Calculated properties

ferroelectric orthorhombic (Pca2_1) Hf0.5Zr0.5O2 with 3.12% uncompensated oxygen vacancies (per O site), (001) epitaxial film, biaxial strain of -2%, alloy modelled by one Hf16Zr16O62 SQS, spatially uniform switching where the spacer layers turn polar and the polar layers turn into spacers by LDA (remark: not checked against measurements) -> energy of the switched state referenced to the as-built state, dopants staying on the same sites 9.1 meV per formula unit, c-axis spontaneous polarization, half the polarization change on switching 62.8 μC/cm2
ferroelectric orthorhombic (Pca2_1) ZrO2 with 1.56% uncompensated oxygen vacancies (per O site), film normal (001), 0% biaxial strain, Zr32O63 supercell, collective polarization reversal by polar-spacer layer role swap by r²SCAN (remark: not checked against measurements) -> energy of the switched state referenced to the as-built state, dopants staying on the same sites 7.8 meV per formula unit, c-axis spontaneous polarization, half the polarization change on switching 52.1 μC/cm2
polar Pca2₁ HfO2 with cation-site fractions of 3.12% Y and 3.12% P, mechanically free, single SQS configuration Hf30YPO64, uniform polarization flip, spacer layers turn polar and polar layers turn into spacers by r²SCAN (remark: not checked against measurements) -> energy of the switched state referenced to the as-built state, dopants staying on the same sites 3.0 meV per formula unit, c-axis spontaneous polarization, half the polarization change on switching 42.1 μC/cm2
La-doped, O-deficient Pca2_1 Hf0.5Zr0.5O2 with La on 6.25% of cation sites and O vacancies on 1.56% (charge-compensating) plus 1.56% (uncompensated) of the O sites, no applied stress, one quasirandom Hf15Zr15La2O62 supercell, single-domain homogeneous reversal, Pbcm-mediated, O crossing from one side of the cation planes to the other by PBEsol (remark: not checked against measurements; an electronic state is unsure) -> energy of the switched state referenced to the as-built state, dopants staying on the same sites 3.2 meV per formula unit
polar orthorhombic HfO2 (space group 29) with cation-site Y at 6.25% and compensating O vacancies on 1.56% of the O sublattice, ε = +2% (biaxial), (001) film, Hf30Y2O63 SQS supercell, uniform P reversal along the tetragonal-mediated path by r²SCAN (remark: not checked against measurements; the tetragonal structure is no minimum here, so the path may pass by others) -> energy of the switched state referenced to the as-built state, dopants staying on the same sites 15.8 meV per formula unit, c-axis spontaneous polarization, half the polarization change on switching 39.8 μC/cm2
polar orthorhombic (Pca21) HfO2 with Y on 6.25% of the cation sites and Mo on 3.12% of the cation sites, stress-free, one quasi-random Hf29Y2MoO64 cell, uniform polarization reversal with the polar and spacer layers swapping roles by r²SCAN (remark: not checked against measurements) -> energy of the switched state referenced to the as-built state, dopants staying on the same sites 2.0 meV per formula unit, c-axis spontaneous polarization, half the polarization change on switching 51.2 μC/cm2
Hf0.75Zr0.25O2 (Pca2₁) doped with Ti at 6.25% of the cation sublattice, mechanically free, single SQS configuration Hf23Zr7Ti2O64, uniform polarization flip, spacer layers turn polar and polar layers turn into spacers by LDA (remark: not checked against measurements) -> energy of the switched state referenced to the as-built state, dopants staying on the same sites -1.1 meV per formula unit, c-axis spontaneous polarization, half the polarization change on switching 57.4 μC/cm2